When the (111) surface plane of alpha-Po (11.4 Å slab) is calculated with HSE12s (remark: doubtful: it includes the strain energy of another functional's geometry), the surface formation energy is 0.26 J/m2. We ran DFT (PBEsol) on CsCaAt3 in P63/mmc and found that its calculated largest gap near EF is 2.604 eV and its calculated energy gap between occupied and unoccupied states is 2.604 eV. When an Au_{Cu}[0] center in monoclinic AuCu4 in #12 (30-site supercell) is calculated with HSE06 hybrid DFT, the D(E) averaged from about 0.4 eV below to about 0.4 eV above EF is 0.215 states/eV per atom. When a neutral Pd-on-Mg antisite in SrMgPdSi2 in I-4m2 (25-atom cell) is calculated with r2SCAN meta-GGA, the mean outward relaxation of the nearest neighbours around the defect is -0.171 Å and the maximum host-atom displacement is 0.178 Å. We ran r2SCAN+D3(BJ)-ATM+SOC on a V_{Pd}[0] center (site 5 of 5) in tetragonal PtPd12In3 in #123 (32-atom host supercell, chemical potentials taken from the elemental phases) (remark: doubtful: it includes the strain energy of another functional's geometry) and found that its formation enthalpy is 1.23 eV. We ran HSE12 on an Ag_{Cu}[0] center (next to 2 Ag, 6 Cu and 4 Pd) in tetragonal Pd2AgCu5 in #139 (32-site supercell) and found that its D(E) averaged from about 0.4 eV below to about 0.4 eV above EF is 0.212 states/eV per atom. We ran HSE06 hybrid DFT on monoclinic BaZnCdGa2 in #5 and found that its calculated band gap Eg is 0.00 eV. When a P_{Al}[0] center (site 2 of 3) in rhombohedral In4Al3P7 in #160 (42-site supercell) is calculated with r2SCAN meta-GGA, the calculated largest gap near EF is 0.599 eV and the calculated energy gap between occupied and unoccupied states is 0.599 eV.